Formula, Symmetry, Method, Electronic density of states at the Fermi level N(EF) [per eV per atom]
tetragonal Rh₄Pt₂In₂B, I4/mmm, r²SCAN, 0.81
CuAu-type NiPt, -, r²SCAN, 1.01